r²SCAN with HSE06 band edges predicts that P on Ge's site in Ru2Ge3 (space group Pbcn) (site 8d at 0.07 0.22 0.96) has a (+/0) CTL above the VBM of 0.86 eV and a (+/0) CTL below the CBM of 0.01 eV.
DFT-r2SCAN gives the complex formed by substitutional La on the Hf site and substitutional Ta on the Hf site (La_Hf–Ta_Hf) in polar orthorhombic HfO2 (space group Pca21, orthorhombic) (remark: the host may rearrange around La_Hf–Ta_Hf(+2)) a (2+/+) CTL above the VBM of -0.13 eV.